Simulation summary

Formula, Space group, System, Functional, Remark, Result
monoclinic ScSe₂(20-1) slab, #12, -, DFT (r2SCAN), -, valence band maximum below the vacuum level 5.50 eV
ScNbNi2Sn2, R3m, "(10-14) surface, no spin", DFT (r2SCAN), may be polar, surface formation energy 1.91 J m⁻²
tetragonal AlW₂, #136, -, DFT (r2SCAN), -, heat of formation -0.05 eV per atom
trigonal Y₃C₂, #164, -, DFT (r2SCAN), -, E_surf for the lowest-energy termination of the most easily formed face 0.56 J m⁻²; work function of the most stable termination of the lowest-energy surface 3.59 eV
tetragonal HgMgSi₂P₄, #82, -, hybrid DFT (HSE06), -, calculated VBM–CBM gap 2.19 eV
HgCd5O6, C2/m, -, DFT (r2SCAN), -, theoretical density 8.97 g/cm3; E_hull (compound itself excluded from the hull) 39 meV atom⁻¹; E_coh 2.99 eV per atom; DOS at the Fermi level 0.05 per eV per atom
orthorhombic Lu₂CaO₄, #63, -, DFT (r2SCAN), -, compression modulus 143 GPa
tetragonal Rh₂EuB₂N, #139, -, DFT (r2SCAN), -, theoretical density 8.85 g/cm3; E_hull (compound itself excluded from the hull) -12 meV atom⁻¹; E_coh 5.98 eV per atom; DOS at the Fermi level 0.57 per eV per atom